Computed values

With r2SCAN, we obtain for the (0001) surface of SiGe (P-6m2) (19.4 Å film, hydrogen-capped) a surface formation energy with respect to the bulk and H2 molecules of 0.288 J m⁻².
With PBE, we obtain for D023 HfAl3 a volume of 17.2 Å³/atom.
Calculations on a nanosheet of rhombohedral YbGePI (R3m, #160) (3 layers) with rev-vdW-DF2 (remark: 4f levels left out) yield a computed band gap of 0.00 eV.
With rev-vdW-DF2, we obtain for 3R-GaSe a hole effective mass mh* harmonically averaged over directions of 0.186 m_e. Experiment gives GaSe (phase not stated) a hole mass of 0.5 m_e (density-of-states, approximate value, p-type, Hall constant).
With optB86b-vdW, we obtain for P replacing Se (site 3 of 5) in monoclinic Hf4Se5Te3 (Cm, #8) (10% P) a DOS near EF (about ±0.4 eV) of 0.216 states/eV per atom.
Calculations on a nanosheet of monoclinic HfTiS4 (P2/m, #10) (1 layer) with r²SCAN+D3(BJ) yield an ionization potential of 6.40 eV.
Calculations on Sb4Se3TeS2 (Pm) with PBE+D3(BJ) yield an E_form of -0.27 eV atom⁻¹.
Calculations on Ta replacing Th in tetragonal ThCr2Si2 (I4/mmm, #139) (1 in 5) with optB88-vdW (remark: doubtful: it includes the strain energy of another functional's geometry) yield a substitutional energy of 2.90 eV.
With LDA, we obtain for the (001) surface of MoCr2Si6 (C222) (12.9 Å film) (remark: doubtful) an E_vac − EF of 4.53 eV.
Calculations on neutral antisite Te on the Sb sublattice in a sheet of BiSbTe3 (20-atom cell) with vdW-DF2 (remark: doubtful) yield a total spin moment per cell of 0.229 Bohr magnetons and a maximum spin magnetic moment on a single atom of 0.084 Bohr magnetons.
With PBEsol, we obtain for the (100) facet of monoclinic HfTiGeSi3 (C2, #5) (8.6 Å film) a DOS near EF (about ±0.2 eV) of 0.473 states/eV per atom.
With PET-OMat-S (machine-learned potential), we obtain for orthorhombic Ru3Ni (Pmmm, #47) a minimum optical phonon frequency ω_min at the Γ point (imaginary modes negative) of 135.8 1/cm.
Calculations on the (11-20) facet of ferroelectric LiNbO3 (R3c, #161) (10.3 Å film) with HSE06@PBE yield an ionization potential of 8.13 eV.
With HSE06, we obtain for a sheet of Sb2Se2Te (R3m) (1 layer) a computed band gap of 1.11 eV.
With Stillinger-Weber (force field), we obtain for Zn4SSeTe2 (Pmm2) a Voigt–Reuss–Hill shear modulus of 32.58 GPa, an E_VRH of 86.19 GPa, a max. Γ phonon freq. (computed cell) of 419.1 1/cm, a polycrystalline Poisson's ratio ν (Hill average) of 0.323, a longitudinal wave velocity of the polycrystalline aggregate of 4.882 km s⁻¹ and an isotropic aggregate VS of 2.497 km s⁻¹.
Calculations on neutral antisite Mg on the In sublattice in cubic MgCdIn4O8 (F-43m, #216) (28-atom cell) with RPBE yield a total spin moment per cell of 1 Bohr magnetons and a maximum spin magnetic moment on a single atom of 0.156 Bohr magnetons.